A (11-20) slab of mercury zinc sulfide HgZnS2 (P3m1) (film thickness 4.0 Å) was studied in rev-vdW-DF2, where its calculated E_gap equals 2.11 eV.
chalcopyrite CuAlTe2 was studied in DFT-PBEsol, where its calculated E_gap equals 1.15 eV. As measured, it has a band gap of 2.06 eV (approximate).